First-principles data

- bare (100) face of TiN, tricarbonyl(trimethylenemethane)ruthenium adsorbed on a full inhibitor layer of pentanenitrile (bound by BuCN → C5H8N* + ½ H2; 2.8 per nm²), less one molecule per cell,, slab cell with a surface area of 1.78 nm²: optB88-vdW//r²SCAN+rVV10 (remark: not checked against measurements) molecular adsorption energy (negative if bound) -1.26 eV